Compound, System, Functional, Remark, "Molecular adsorption energy, E(surface + molecule) − E(surface) − E(molecule) [eV]"
bare Ru(0001), "tetrakis(tert-butoxo)hafnium adsorbed on a full inhibitor layer of butanethiol (bound by BuSH → C4H9S* + ½ H2; 5.7 per nm²), less one molecule per cell,, 1.57 nm² cell", optB88-vdW//r2SCAN+rVV10, not checked against measurements, -1.14
"wz-CoO(0001) with 5.7 bridging OH nm⁻², as a model of the native oxide on cobalt", "tetrakis(dimethylamido)hafnium adsorbed on a full inhibitor layer of butanethiol (bound by BuSH + OH* → C4H9S* + H2O; 5.7 per nm²), less one molecule per cell,, 1.40 nm² cell", rev-vdW-DF2//r2SCAN+rVV10, not checked against measurements; this method nearly closes the oxide's gap, -0.47
bare Mo(110), "HfCl4 adsorbed, 1.12 nm² cell", RPBE//r2SCAN+rVV10, not checked against measurements, -0.99
amorphous Si3N4 with 4.3 NH2 and 4.3 NH per nm², "Mo(CO)6 adsorbed on a full inhibitor layer of benzenethiol (bound by PhSH + NH2* → C6H5S* + NH3; 3.4 per nm²), 1.16 nm² cell", HSE06-D3(BJ)//r2SCAN+rVV10, not checked against measurements; one patch of a glass that a learned potential made; the slab has a lower form, -0.50
amorphous TiO2 with 4.1×10¹⁴ OH/cm², "bis(ethylcyclopentadienyl)ruthenium adsorbed on a full inhibitor layer of acetylacetone (enol) (bound by Hacac + OH* → C5H7O2* + H2O; 2.0 per nm²), less one molecule per cell,, 1.46 nm² cell", ωB97M-V//r2SCAN+rVV10, not checked against measurements; one patch of a glass that a learned potential made, -1.09
clean TiN(100) surface, "bis(tert-butylimido)bis(dimethylamido)molybdenum adsorbed on a full inhibitor layer of bis(dimethylamino)dimethylsilane (bound by SiMe2(NMe2)2 → SiC4H12N* + C2H6N*; 1.1 per nm²), 1.78 nm² cell", optB88-vdW//r2SCAN+rVV10, not checked against measurements, -1.08
amorphous Al2O3 with 7.2 OH per nm², "(3-aminopropyl)triethoxysilane adsorbed, 1.11 nm² cell", r2SCAN+rVV10, not checked against measurements; crowded by its periodic images; one patch of a glass that a learned potential made; the slab has a lower form, -2.31
"methylated amorphous SiO2 (a model of SiOCH), with 2.8 Si-CH3 and 1.4 OH per nm²", "tricarbonyl(trimethylenemethane)ruthenium adsorbed on a full inhibitor layer of butyl(dimethylamino)dimethylsilane (bound by SiMe2(nBu)(NMe2) + H* → SiC6H15* + C2H7N; 0.7 per nm²), 1.45 nm² cell", HSE06-D3(BJ)//r2SCAN+rVV10, not checked against measurements; one patch of a glass that a learned potential made; the slab may have a lower form, -0.67
clean tungsten (110) surface, "tricarbonyl(trimethylenemethane)ruthenium adsorbed on a full inhibitor layer of trimethoxy(propyl)silane (bound by Si(nPr)(OMe)3 → SiC5H13O2* + CH2O* + ½ H2; 2.0 per nm²), less one molecule per cell,, 1.48 nm² cell", optB88-vdW//r2SCAN+rVV10, not checked against measurements; the adsorbed molecule has taken so much charge that it has all but reacted; the reference layer relaxed to a lower form, -3.86
clean copper (111) surface, "isopropoxodimethylaluminium adsorbed on a full inhibitor layer of acetylacetone (enol) (bound by Hacac → C5H7O2* + ½ H2; 2.7 per nm²), 1.48 nm² cell", r2SCAN+rVV10, "not checked against measurements; the inhibitors move aside, over an unknown barrier", -1.26
"monoclinic ZrO2(-111), hydroxylated (4.5 bridging OH per nm²)", "H2 adsorbed on a full inhibitor layer of acetic acid (bound by AcOH + OH* → C2H3O2* + H2O; 4.5 per nm²), 1.33 nm² cell", HSE06-D3(BJ)//r2SCAN+rVV10, r2SCAN+rVV10 missed its lab check on layers' densities and losses, -0.23
amorphous HfO2 with 6.7×10¹⁴ OH/cm², "Mo(CO)6 adsorbed, 1.19 nm² cell", ωB97M-V//r2SCAN+rVV10, not checked against measurements; one patch of a glass that a learned potential made, -0.81
"Si(100)-(2×1), with one Cl on each dimer atom", "GeH4 adsorbed, 1.18 nm² cell", HSE06-D3(BJ)//r2SCAN+rVV10, not checked against measurements, -0.18
bare C54-phase TiSi2(001), "MoO2Cl2 adsorbed, 1.57 nm² cell", RPBE//r2SCAN+rVV10, not checked against measurements; the slab has a lower form, -3.48